crystal & system & method & remark & harmonic vibrational frequency [cm-1] & harmonic wavenumber with deuterium substituted for hydrogen [cm-1] \\
\hline
amorphous SiO$_{2}$ surface carrying 4.1 × 10¹⁴ OH/cm² & band of the Si-O stretch of OH bonded to Si (mixed with the antisymmetric Si-O stretch of OH bonded to Si; bend of OH bonded to Si; the higher in wavenumber of 2 such; one mode per cell), computational cell 1.5 nm² in area & r²SCAN+rVV10 & such values missed their lab check in r2SCAN+rVV10; one small patch, and a learned potential made the glass & 1063 & 1029 \\